Computed values

VB [I41/amd]; r2SCAN; worst-axis ρ_0λ: 14.1 ×10⁻¹⁶ Ω m²
La [P6/mmm]; r2SCAN; ⟨q_Bader⟩(La): 0.00 e
BaSeO4 [I4_1/a]; r2SCAN; m_e*: 0.54 m_e
Pd3AgAu [C2/m]; r2SCAN; worst-axis ρ_0λ: 13.2 ×10⁻¹⁶ Ω m²; current spin polarisation P: 16 %
V4Mo3Ru [P4/mmm]; r2SCAN; worst-axis ρ_0λ: 10.2 ×10⁻¹⁶ Ω m²
LaSc3Ag2 [P4/mmm]; r2SCAN; worst-axis ρ_0λ: 48.9 ×10⁻¹⁶ Ω m²
Cu13Si2 [P-1]; r2SCAN; second-order elastic constant C44: 42.2 GPa; second-order elastic constant C55: 64.2 GPa; second-order elastic constant C66: 48.1 GPa; second-order elastic constant C14: 0.1 GPa; second-order elastic constant C15: 5.7 GPa; second-order elastic constant C16: -29.7 GPa
TaRhCu [Imm2]; r2SCAN; ħω_p (intraband, unscreened): 4.86 eV; minimum principal-axis bare plasma energy ħω_p,min: 3.38 eV; lowest bulk plasmon energy: 12.60 eV; solar energy absorption of an opaque layer: 46 %; T_vis of a 10 nm film: 21 %; hyperbolic spectral bandwidth Δ(ħω): 0.00 eV
ScRhIrSn [I-4m2]; r2SCAN; 5s-projected electron count per Sn site in the occupied bands: 1.3; centre of gravity of the occupied Sn 5s states with respect to the Fermi energy: -8.82 eV; 5p-projected electron count per Sn site in the occupied bands: 2.8; centre of gravity of the occupied Sn 5p states with respect to the Fermi energy: -4.31 eV
Hg3MnO2F6 [P-3m1]; r²SCAN+U+rVV10; m_e* (DOS): 0.86 m_e; N_c at 300 K: 2e+19 cm⁻³; energy separation to the next conduction band of the same spin: 0.17 eV; m_h*: 2.4 m_e; hole DOS mass m_dh: 2.9 m_e; hole effective density of states (Nv) at 300 K: 1.2e+20 cm⁻³
CuGa [Pnma]; r2SCAN; small-sphere absorption in water over the 400–700 nm range: 7.8 μm²/μm³; small-sphere absorption in water over the 700–1350 nm range: 3.7 μm²/μm³
Cs3Sn4Br12 [Im-3m]; r²SCAN+rVV10; shortest Sn–Br distance: 2.84 angstrom; shortest Cs–Br distance: 3.95 angstrom
NbWNi6 [Pmm2]; r2SCAN; volume per atom: 11.8 Å³/atom
AgTeO4 [P-1]; r²SCAN shifted to the HSE06 gap; refractive index in the long-wavelength limit: 2.54; electronic part of the relative permittivity (ε_el): 6.45; real refractive index (589 nm): 3.89; Δn(λ → ∞): 0.878; optical birefringence at 589 nm: 1.961; direct absorption edge (α = 1 μm⁻¹): 1.99 eV
Mg2Ag3Zn [Cmmm]; r2SCAN (remark: metallic, and in good metals electrons carry most of the heat); bulk-to-shear modulus ratio: 2.42; longitudinal sound velocity: 4.15 km/s; transverse sound velocity: 2.14 km/s; mean acoustic wave velocity: 2.40 km/s; Θ_D: 277 K; minimum lattice thermal conductivity: 0.71 W m-1 K-1
Zr5CoAu2 [Pbam]; r2SCAN; heat of formation: -0.36 eV/atom
MoMn2Pt9 [P4/mmm]; r2SCAN; DOS at E_F with SOC: 0.74 per eV per atom
Au8In2Ga [Immm]; r2SCAN; volume per atom: 18.6 Å³/atom
TaF5 [P2_1/c]; r²SCAN+rVV10; 5d-projected electron count per Ta site in the occupied bands: 2.0; band center ε_5d − E_VBM of occupied Ta states: -3.00 eV; 2p-projected electron count per F site in the occupied bands: 5.5; band center ε_2p − E_VBM of occupied F states: -1.61 eV
Mo3Cr3Ga2 [Pmm2]; r2SCAN; volume per atom: 14.1 Å³/atom
Ba2Au4Zn3Ga [P-4m2]; r2SCAN; shear elastic modulus: 14.5 GPa; Young's modulus of elasticity: 40.7 GPa; Poisson's ratio: 0.40; theoretical density: 9.72 g/cc; inverse volume compressibility: 66.0 GPa; universal anisotropy: 4.9
ordered MnCoPdGa0.5Al0.5 [P-4m2]; r2SCAN; magnetic moment on the cobalt atom: 1.46 μ_B; magnetic moment on the palladium atom: 0.24 μ_B; magnetic moment on the gallium atom: -0.08 μ_B; magnetic moment on the aluminum atom: -0.09 μ_B
Ti3Pd4As4 [I-42m]; r2SCAN; incompressibility: 127 GPa
MnTiSnO6 [P4_2nm]; r²SCAN+U; volume per atom: 10.6 Å³/atom
Gd3NiAlS7 [P6_3]; r2SCAN; 3p-projected electron count per S site in the occupied bands: 4.7; band center ε_3p − E_VBM of occupied S states: -2.44 eV
FeZn13 [C2/m]; r2SCAN; interband contribution to ε_2 at 0.5 eV: 59; interband contribution to ε_2 at 0.75 eV: 50; interband contribution to ε_2 at 1 eV: 48; interband contribution to ε_2 at 1.25 eV: 47; interband contribution to ε_2 at 1.5 eV: 44; interband contribution to ε_2 at 2 eV: 43
Rb2CdPH [P21/m]; r²SCAN+rVV10; electron effective mass along b: 0.32 m_e; electron effective mass m_e* at 5° from a: 0.46 m_e; electron effective mass at 5° from the normal to the ab plane: 0.49 m_e
Ca2TiRh4As3 [P-4m2]; r2SCAN; shear elastic modulus: 47.5 GPa; Young's modulus of elasticity: 127 GPa; Poisson's ratio: 0.34; theoretical density: 7.18 g/cc; inverse volume compressibility: 134 GPa; universal anisotropy: 0.29
Li2NpMo2O10 [P-1]; r²SCAN shifted to the HSE06 gap; refractive index at 589 nm in a direction 17° from the a axis: 1.86; principal refractive index at 589 nm (34° from b): 1.90; refractive index at 589 nm at 20° to the c axis: 1.93
MoPt5 [Cmmm]; r2SCAN; interband contribution to ε_2 at 3 eV: 21; interband contribution to ε_2 at 5 eV: 6.1
Ba2Zn3AlGe4 [P-4m2]; r2SCAN; shear elastic modulus: 41.0 GPa; Young's modulus of elasticity: 100 GPa; Poisson's ratio: 0.23; theoretical density: 6.00 g/cc; inverse volume compressibility: 60.9 GPa; universal anisotropy: 0.46
Ag4AuGa [Amm2]; r2SCAN; second-order elastic constant C11: 165 GPa; second-order elastic constant C12: 76.1 GPa; second-order elastic constant C13: 77.4 GPa; second-order elastic constant C22: 155 GPa; second-order elastic constant C23: 93.5 GPa; second-order elastic constant C33: 150 GPa